{"compound": "cubic indium sesquioxide", "system": "Cu-on-In substitution (CuIn), charge -1, spin 1/2, on the In site with 6 O at a mean 2.19 Å, about C2 symmetry, nucleus: In with 6 O at 2.15 to 2.23 Å, 3.29 Å from the atom with the most spin, mean of 2 alike", "method": "PBEsol on HSE06 geometries", "remark": "the isotropic part lacks core polarization", "isotropic part of the ¹¹⁵In hyperfine interaction [MHz]": -58.1, "¹¹⁵In dipolar hyperfine coupling T (A∥ = A_iso + 2T) [MHz]": 0.97}
{"compound": "InGaZnO4", "space_group": "P2/m", "system": "vacancy of In next to interstitial H, Ga and Zn ordered in rows, charge -1, spin 1/2, on the In site with 6 O at a mean 2.19 Å, about Cs symmetry, nucleus: In with 6 O at 2.12 to 2.27 Å, 3.99 Å from the atom with the most spin, mean of 2 alike", "method": "DFT-HSE06", "remark": "the isotropic part lacks core polarization", "isotropic part of the ¹¹⁵In hyperfine interaction [MHz]": -3.30, "¹¹⁵In dipolar hyperfine coupling T (A∥ = A_iso + 2T) [MHz]": 0.25}